DFT results

PBEsol predicts that TiW₅Al₂ (P4̄m2) has a N(E) within ~0.2 eV of E_F of 0.462 states/eV per atom, a Voigt–Reuss–Hill shear modulus of 130.5 GPa, an E_VRH of 331.7 GPa, an elastic stiffness coefficient c11 of 488.6 GPa, an elastic stiffness coefficient c12 of 117.9 GPa and an elastic stiffness coefficient c13 of 127.5 GPa.
PBEsol predicts that RhCo₄Ga₅ (P4/mmm) (uniaxially strained by -0.5% along [001]) has an average lateral strain of 0.191 %.